CaH2 (P-62m) / r2SCAN meta-GGA / total magnetic moment per atom 0.0 μB/atom
NiSe4 (R-3) / r2SCAN+rVV10 / total magnetic moment per atom 0.0 μB/atom